DFT results

Compound	Symmetry	Method	Remark	Enthalpy of formation [eV per atom]
trigonal KPtS6I	P-31m	PBE	doubtful: it includes the strain energy of another functional's geometry	0.11
monoclinic Hf3SnO8	P2/m	MACE-MPA-0 (machine-learned potential)	-	-3.23